When conversion of the ring species cyclo[C(CH$_2$CH$_3$)CH$_2$CH$_2$CH$_2$CH$_2$CH$_2$]* to cyclo[C(CH$_2$CH$_3$)CH$_2$CH$_2$CH$_2$CH$_2$CH]* with release of H* onto Mo(321) is calculated with rev-vdW-DF2, the d$_{TS}$(C-H), breaking bond is 1.48 angstrom, the transition-state imaginary-mode wavenumber with immobile slab atoms, sign dropped is 795 cm-1, the net atomic Bader charges summed over the adsorbate in the transition state is -0.62 e and the ΔZPE‡ (forward) is -0.13 eV.

When a Cl atom (in Cl5Si2; bonded to Si, and to Al of the surface; Cl-Si 2.20 Å, Cl-surface Al 2.51 Å; one of 2 alike) of reacted Si2Cl6 (split into Cl5Si2 (on Al and O) and Cl (on Al)) on bare (0001) surface of α-Al$_2$O$_3$ (adsorption density 0.73 nm⁻²) is calculated with PBEsol ΔSCF on r2SCAN+rVV10 geometries (remark: its lab check passed, but had no case like this; other products may be lower), the chlorine 2p3/2 ionisation energy referred to the adsorbate-free surface's vacuum level after calibration against a single measured line is 204.34 eV.

We ran r²SCAN on an H atom (neighbours In at 1.91 Å (which has 5 O), In at 1.92 Å (5 O); nearest O at 2.46 and 2.51 Å) at interstitial H (charge -1; as H on metal; nearest metals In at 1.9 Å, In at 1.9 Å, In at 3.0 Å, In at 3.1 Å and In at 3.4 Å) in amorphous InZnO_x (In/Zn = 2/1) (remark: such values missed their lab check, which had only other elements; a learned potential made the glass; the structure isn't a minimum in HSE06; usually not the lowest form at this charge) and found that its quadrupolar coupling C_Q(²H) is 0.037 MHz and its asymmetry parameter η of the electric field gradient tensor is 0.64.

We ran transition-state theory on r2SCAN+rVV10 (no better than guessing on published processes) on the initial uptake of bis(cyclopentadienyl)dihydridomolybdenum after the inhibitor (dimethylamino)trimethylsilane (100 Pa; a full layer wherever it stays) on bare W(110) versus amorphous Si$_3$N$_4$ with 4.3 NH$_2$ and 4.3 NH per nm² (at 10 Pa precursor) (remark: this method missed its lab check on sticking probabilities; first steps on ideal surfaces, not a film's selectivity; one patch of a glass that a learned potential made; the slab has a lower form; this approach missed its lab check on selectivity; uptake on W(110) is rough) and found that its log10 of the uptake rate ratio of W(110) to Si$_3$N$_4$ at 150 °C is 10.4, its log10 of the uptake rate ratio of W(110) to Si$_3$N$_4$ at 250 °C is 8.5 and its log10 of the uptake rate ratio of W(110) to Si$_3$N$_4$ at 350 °C is 7.2.

We ran ωB97M-V//ωB97X-D3(BJ) on gaseous MgEt(NH2) (name: amido(ethyl)magnesium) and found that its N(2p) character of the hole left by vertical ionisation is 98 % and its r.m.s. radius of the orbital that loses an electron on vertical ionisation is 1.1 angstrom.

We ran HISS on interstitial H in amorphous InGaZnO$_4$ (cooling rate of 3 × 10¹² K/s) (N = 168 atoms, sample 1, E$_F$ − E$_{CBM}$ = 0, with respect to ½H$_2$) (remark: a learned potential made the glass; the activation energy is too high, to judge by measurements; corrected for the glass's own relaxation) and found that its sum of the lowest formation energy and the long-range migration barrier, charge +1 is 0.74 eV.

We ran r2SCAN-D4//ωB97X-D3(BJ) on the gas-phase dissociative electron attachment e⁻ + ZnEt(OSiH3) → Zn(OSiH3)⁻ + C2H5 (remark: not checked against measurements) and found that its thermochemical threshold at 0 K is 0.74 eV.

We ran HSE on gallium at the lithium position (Ga$_{\mathrm{Li}}$) in rhombohedral LiNbO$_3$ (space group R3c) (remark: a further charge may be stable) and found that its most positive stable charge state is 2 e and its lower end of the stable charge-state range is 0.00 e.

When Ir on Al's site in wurtzite AlN (space group P63mc) (charge +2) is calculated with HSE (remark: from a small supercell, whose images affect the defect strongly), the separation between the iridium atom and each of its 3 nearest nitrogen atoms is 1.92 angstrom, the k$_{stretch}$(Ir–N) for the 3 nearest N atoms is 16.5 eV/Å², the d(Ir–N) for the 4th nearest N atom is 2.01 angstrom and the spring constant along the line from iridium to the 4th closest nitrogen atom is 10.1 eV/Å².

We ran ωB97X-D3(BJ) on gaseous MnOF (name: fluorooxomanganese) and found that its zero point energy (ZPE) is 0.089 eV.

When the gas-phase reaction Ta(OEt)5 + H2S → Ta(OEt)4(SH) + EtOH is calculated with transition-state theory on r2SCAN-D4//PBE0-D3(BJ) (remark: not checked against measurements; the saddle lies below the separated products; the barrier from the reactants' complex may be much higher), the log10(k$_{obs}$/s⁻¹) under pseudo-first-order conditions, 100 Pa co-reactant, 200 °C is 1.1, the log10(k$_{obs}$/s⁻¹) under pseudo-first-order conditions, 100 Pa co-reactant, 300 °C is 1.2 and the log10(k$_{obs}$/s⁻¹) under pseudo-first-order conditions, 100 Pa co-reactant, 400 °C is 1.3.

When the elementary step SiBrCl* + * → SiBr* + Cl* on TaSi$_2$(10$\bar{1}$2) with Si termination is calculated with optB88-vdW//rev-vdW-DF2 (remark: not checked against measurements), the energy of reaction with all species adsorbed separately is -0.64 eV.

We ran LAK on r2SCAN geometries on a Ga atom (bonded to 4 O; 3.06 Å from the defect) (the higher in coupling of 2 such) at interstitial H (charge +1; as a hydroxyl; nearest metals Zn at 2.3 Å, Ga at 2.4 Å, Zn at 2.6 Å, Zn at 2.8 Å and Ga at 3.1 Å) in amorphous GaZnO_x (Ga/Zn = 2/1) (remark: such values missed their lab check; a learned potential made the glass) and found that its ⁷¹Ga NMR quadrupolar coupling parameter C_Q is 13.7 MHz.

When the (0001) I3 (T2) stacking fault in CdS (space group P6$_3$mc) is calculated with r²SCAN, the expansion normal to the fault plane is 0.011 angstrom and the −eΔφ across the fault, going toward the cation face (φ = electrostatic potential) is -0.079 eV.

When gaseous WF2Cl (name: chlorodifluorotungsten) is calculated with CCSD(T)//ωB97X-D3(BJ) (remark: not checked against measurements), the ionisation energy (vertical) is 8.78 eV, the vertical electron affinity EA_v is 1.35 eV, the adiabatic electron affinity E$_{ea}$ is 1.40 eV and the anion VDE is 1.47 eV.

We ran r²SCAN on LuNiGa (space group Pnma) (r²SCAN geometry, b < a < c setting) and found that its areal ballistic conductance for transport normal to the (111) plane is 0.559 ×10¹⁵ S/m².